{"compound": "O interstitial in amorphous In-Ga-Zn-O (In:Ga:Zn = 3:1:2)", "system": "where the defect of charge 0 is a peroxide species, first O coordinated to Zn at 1.99 Å and In at 2.29 and 2.36 Å, second to In at 2.15 and 2.48 Å", "method": "DD-PBE0", "remark": "a learned potential made the glass; not checked against measurements, and a related check on crystals missed; one site in one model", "charge-state transition level (0/2-) under the CBM [eV]": 1.20, "charge-state transition level (0/2-) referenced to the VBM [eV]": 1.80}
{"compound": "O_i in a-In2O3", "system": "site where the 0 charge state forms a peroxide anion, each O coordinated to two In, at 2.12 and 2.20 Å for one O and 2.17 and 2.21 Å for the other", "method": "DFT (r2SCAN)", "remark": "a learned potential made the glass; not checked against measurements, and a related check on crystals missed; a single hole may be bound too weakly; one site in one model; includes a lasting rearrangement of the glass", "charge-state transition level (0/-) under the CBM [eV]": 0.76, "charge-state transition level (-/2-) under the CBM [eV]": 0.77, "charge-state transition level (0/-) referenced to the VBM [eV]": 0.30, "charge-state transition level (-/2-) referenced to the VBM [eV]": 0.28}
{"compound": "O interstitial in amorphous In-Ga-Zn-O (In:Ga:Zn = 3:1:1)", "system": "site hosting a peroxo group at defect charge 0, one O having In neighbors at 2.23 and 2.26 Å, its partner In at 2.08 Å and Ga at 2.14 Å", "method": "DD-PBE0", "remark": "a learned potential made the glass; not checked against measurements, and a related check on crystals missed; one site in one model; includes a lasting rearrangement of the glass", "charge-state transition level (0/2-) under the CBM [eV]": 0.78}
{"compound": "amorphous indium gallium oxide (In:Ga = 1:5 in atomic ratio) with interstitial oxygen", "system": "site where the defect resides as a peroxide in charge state 0, first O coordinated by Ga (1.87, 2.12 Å), second O by Ga (1.89 Å)", "method": "DFT (r2SCAN)", "remark": "a learned potential made the glass; not checked against measurements, and a related check on crystals missed; a single hole may be bound too weakly; one site in one model; includes a lasting rearrangement of the glass", "charge-state transition level (0/-) under the CBM [eV]": 1.35, "charge-state transition level (-/2-) under the CBM [eV]": 1.41, "charge-state transition level (0/-) referenced to the VBM [eV]": 0.80, "charge-state transition level (-/2-) referenced to the VBM [eV]": 0.74}
{"compound": "zincite (ZnO)", "system": "substitutional silicon on the oxygen site (Si_O)", "method": "hybrid DFT (HSE06)", "remark": "the host's gap may be too narrow", "charge-state transition level (4+/2+) under the CBM [eV]": 0.66}
{"compound": "an O vacancy holding one H in amorphous In-Ta oxide (In:Ta = 5:1)", "system": "mean over sites", "method": "DD-PBE0", "remark": "a learned potential made the glass; not checked against measurements; single trapped electrons weren't searched, and may be lower in hybrids; at some sites another trap is over 1 eV lower", "charge-state transition level (+/-) under the CBM [eV]": -0.38, "energy of the conduction band minimum relative to the (+1/-1) transition level, after any downhill hop at each charge [eV]": -0.51}
{"compound": "ferroelectric LiTaO3", "system": "substitutional lanthanum on the lithium site (La_Li)", "method": "DD-RSH-CAM", "remark": "less sure for a partly filled d or f shell", "charge-state transition level (2+/+) under the CBM [eV]": 0.66}
{"compound": "interstitial O in amorphous In-Zn oxide (In:Zn = 2:1)", "system": "at a site where it rests at charge 0 as a peroxide ion, with O bonded to In at 2.11 Å, In at 2.23 Å, and O bonded to Zn at 1.97 Å, In at 2.20 Å", "method": "hybrid DFT (HSE06)", "remark": "a learned potential made the glass; not checked against measurements, and a related check on crystals missed; the RPA puts such levels lower in energy; one site in one model; includes a lasting rearrangement of the glass", "charge-state transition level (0/2-) under the CBM [eV]": 0.74}
{"compound": "amorphous indium tungsten oxide (In:W = 14:1 in atomic ratio) with interstitial hydrogen", "system": "156-atom cell, configuration 3", "method": "DD-PBE0", "remark": "a learned potential made the glass; not checked against measurements", "+1/-1 charge-state transition level measured downward from the CBM (each charge at its preferred site, non-hydride configurations excluded at -1) [eV]": -0.99, "trap depth below E_C of the (+1/-1) level, with the energetically preferred site taken for each charge [eV]": -0.71}
{"compound": "H interstitial in amorphous In-Ga-Mg-O (In:Ga:Mg = 1:1:1)", "system": "averaged across samples", "method": "HISS", "remark": "a learned potential made the glass; not checked against measurements", "+1/-1 charge-state transition level measured downward from the CBM (each charge at its preferred site, non-hydride configurations excluded at -1) [eV]": -0.27, "trap depth below E_C of the (+1/-1) level, with the energetically preferred site taken for each charge [eV]": 0.06}
{"compound": "Hf substituting for B in free-standing single-layer h-BN", "method": "hybrid DFT (HSE06)", "remark": "depends on the cell's size; the electrons may not be bound; the conduction band edge is a weakly bound state; such values missed their lab check", "charge-state transition level (0/-) under the CBM [eV]": -0.03}
{"compound": "O interstitial in amorphous In-Ga-Zn-O (In:Ga:Zn = 5:1:3)", "system": "where the defect of charge 0 is a peroxide species, first O coordinated to Zn at 1.97 Å and In at 2.35 Å, second to In at 2.11 and 2.16 Å", "method": "hybrid DFT (HSE06)", "remark": "a learned potential made the glass; not checked against measurements, and a related check on crystals missed; the RPA puts such levels lower in energy; one site in one model", "charge-state transition level (0/2-) under the CBM [eV]": 0.70}